Computed values

Crystal & Case & Theory & Remark & Adsorption energy for molecular (undissociated) adsorption, negative if favourable [eV] \\
\hline
2×1-reconstructed Si(100) with both atoms of each dimer terminated by one H apiece & RuO4 adsorbed, simulation cell cross-section 1.18 nm² & optB88-vdW//r2SCAN+rVV10 & not checked against measurements; a lower, reacted state exists; an electron probably moves on adsorption & -0.42 \\